Computed values

Cmcm ScSi(001) on Pm-3m LaB6(111)
functional: r²SCAN+rVV10
W_sep: 1.87 J/m²
minimum distance across the interface d_min: 2.02 Å
contact potential: -0.17 eV

film of Gd₂BiO₂ (001) on Gd₃GaO₆ (110)
functional: r²SCAN+rVV10
minimum distance across the interface d_min: 2.35 Å
interface dipole potential step ΔV: 2.82 eV

4H-SiC (0001̄) contacted by Au₃In
functional: r²SCAN
areal energy density of the interface: 1.39 J/m²

In (101) coating on CaTiO₃ (001) (orthorhombic perovskite type)
functional: r²SCAN+rVV10
remark: this method failed a lab check: a work of adhesion's change between two substrates
W_sep: 0.53 J/m²
adhesion energy W_ad (capped at twice the metal's surface energy): 0.53 J/m²
wetting angle: 88 deg